Computed values

When the point defect W(Nb) in monoclinic fergusonite LuNbO4 is calculated with DD-RSH-CAM, the E(+1/0) - E_VBM is 4.24 eV, the E_CBM - E(+1/0) is 2.06 eV, the E(0/-1) - E_VBM is 5.17 eV and the E_CBM - E(0/-1) is 1.13 eV.
When the point defect Vac(Si) in ordered MgSiAs1.5P0.5 (#5) is calculated with HSE06 (remark: further charges may be stable), the E(+2/+1) - E_VBM is 0.59 eV, the E_CBM - E(+2/+1) is 1.25 eV, the E(+1/0) - E_VBM is 0.60 eV, the E_CBM - E(+1/0) is 1.24 eV, the E(0/-2) - E_VBM is 1.67 eV and the E_CBM - E(0/-2) is 0.16 eV.
When Rb2Sc2As2O (#139) is calculated with r2SCAN+rVV10, the theoretical smallest direct gap is 0.33 eV.
We ran r2SCAN with HSE06 band edges on Ga vacancy in SrGa2O4 (P21/c) (site 4e at 0.3 0.59 0.89) and found that its number of unpaired electrons (q = +3) is 0.00, its number of unpaired electrons (q = +2) is 1, its number of unpaired electrons (q = +1) is 0.00, its number of unpaired electrons (q = 0) is 1, its number of unpaired electrons (q = -1) is 0.00 and its number of unpaired electrons (q = -2) is 1.
When YInS3 (Ama2) is calculated with HSE06, the theoretical E_g (1L) is 3.35 eV.
When a F(i)-Mg(In) pair in c-In2O3 is calculated with HSE06 (remark: Mg_In–F_i(0) can rearrange into a lower defect; Mg_In–F_i can rearrange into a lower defect; F_i can rearrange into a lower defect), the E_b (neutral pair from neutral constituents, isolated defects minus complex) is 0.34 eV.
When the point defect O(i) in B-Nb2O5 (#15) (growth conditions most conducive to defect formation) is calculated with r2SCAN with HSE06 band edges (remark: further charges may be stable), the defect formation energy at mid-gap is 2.85 eV.
We ran r2SCAN on a dilute Fe solute in Y3Pd2Si3 (Cmcm) (remark: it replaces Pd; with a chemical potential of -1.35 eV for the replaced atom) and found that its enthalpy of solution from the pure element is 0.19 eV.
When a (100)-oriented surface of half-Heusler MgNiSb (half a plane of Ni termination above MgSb) is calculated with r2SCAN, the Ni surface-atom displacement along the outward normal, referenced to the slab center is -0.31 Å.
We ran r2SCAN+rVV10 on a (001)-oriented surface of CaLaBi6 (#123) (CaBi termination above 2 Bi and, on the other side, 2 Bi termination above LaBi) and found that its mean E_surf is 0.64 J m⁻² and its mean direction-averaged surface stress (tensile positive) is 0.9 N/m.
We ran r2SCAN on a (100)-oriented surface of Cr2As (#129) (Cr2As termination above Cr2As) and found that its work function Φ is 4.31 eV.
When a random alloy of CaV1.5Sc0.5O4 (P21/c) is calculated with r2SCAN+U, the ΔE_f is -3.04 eV per atom.
When the point defect Al(Mg) in Mg2HgS3 (#43) (at (0, 0, 0) on Wyckoff site 8a, growth optimized to form this defect) is calculated with r2SCAN with HSE06 band edges (remark: further charges may be stable), the formation energy in the +1 charge state with the Fermi level at the valence band maximum is -1.73 eV and the formation energy in the -1 charge state with the Fermi level at the valence band maximum is 4.01 eV.
We ran r2SCAN+rVV10 on a (010)-oriented surface of Ta2NiS5 (#63) (2 S termination above 2 S and S) and found that its work function Φ is 5.52 eV.
We ran HSE06 on a N(O)-Be(Ga) pair in monoclinic Ga2O3 (remark: Be_Ga–N_O(+4) has rearranged away from the named sites; Be_Ga–N_O(+4) may not be converged; the host may rearrange around Be_Ga–N_O(+4)) and found that its E_b (Be(Ga)^{×} + N(O)^{••••} ⇌ (Be(Ga)–N(O))^{••••}, isolated defects minus complex) is 2.36 eV.
We ran r2SCAN+rVV10 on CuPdS4 (#2) and found that its exfoliation energy E_exf with the layer frozen at its bulk geometry is 21.1 meV/Å², its layer-to-layer distance in the crystal is 3.87 Å and its distance of closest approach between atoms of different layers is 3.20 Å.
We ran r2SCAN+rVV10 with HSE06 band edges on the point defect Mn(In) in AgInTeS (#9) (remark: further charges may be stable) and found that its number of unpaired electrons (q = 0) is 4 and its number of unpaired electrons (q = -1) is 5.
We ran r2SCAN on a (110)-oriented surface of AgAlSeS (#9) (Ag termination above Se and Ag, from the bulk band edges) and found that its conduction band minimum below the vacuum level is 3.73 eV.
We ran HSE06 on a Vac(O)-Mg(Hf) pair in ferroelectric orthorhombic HfO2 (remark: the host may rearrange around Mg_Hf–v_O(+2); the host may rearrange around Mg_Hf(0)) and found that its E_b (Mg(Hf)^{×} + Vac(O)^{••} ⇌ (Mg(Hf)–Vac(O))^{••}, isolated defects minus complex) is 1.59 eV.
When a (110)-oriented surface of AgCuInF6 (#15) (CuF2 (out of CuInF3) termination above F, InF (out of CuInF3) and Ag2F4) is calculated with r2SCAN, the depth of empty surface states below the conduction band minimum is 0.72 eV and the tensile surface stress τ averaged over in-plane directions is -0.1 N/m.
When the point defect Vac(Cs) in Cs2I4O11 (#14) (site multiplicity 4, Wyckoff letter e, coordinates 0.12 0.25 0.06) is calculated with r2SCAN with HSE06 band edges, the number of unpaired electrons (q = +3) is 2 and the number of unpaired electrons (q = -1) is 0.00.
We ran PBE0 on a Vac(O)-Y(Hf) pair in ordered Hf0.5Zr0.5O2 (#7) (ordered alloy structure) and found that its E_b (Y(Hf)′ + Vac(O)^{••} ⇌ (Y(Hf)–Vac(O))^{•}, isolated defects minus complex) is 0.67 eV, its E_b (Y(Hf)′ + Vac(O)^{•} ⇌ (Y(Hf)–Vac(O))^{×}, isolated defects minus complex) is 0.53 eV, its E_b (Y(Hf)′ + Vac(O)^{×} ⇌ (Y(Hf)–Vac(O))′, isolated defects minus complex) is 0.06 eV and its E_b (Y(Hf)′ + Vac(O)′′ ⇌ (Y(Hf)–Vac(O))′′′, isolated defects minus complex) is -0.16 eV.
We ran r2SCAN+rVV10 with HSE06 band edges on the point defect Hf(i) in HfI4 (#15) and found that its E(+1/0) - E_VBM is 2.09 eV, its E_CBM - E(+1/0) is 0.77 eV, its E(0/-1) - E_VBM is 2.49 eV and its E_CBM - E(0/-1) is 0.38 eV.
When Fe2PdBr6Cl2 (P-3) is calculated with r2SCAN+U+rVV10, the total magnetic moment per atom is 0.73 μ_B/atom.